Li6Si2O7 (P-421m) | derived from diffusion Monte Carlo on cohesion (with LDA's fixed nodes) and from the RPA on formation and cohesion (on r2SCAN's orbitals) | amount by which the random phase approximation underestimates the cohesive energy 0.24 eV per atom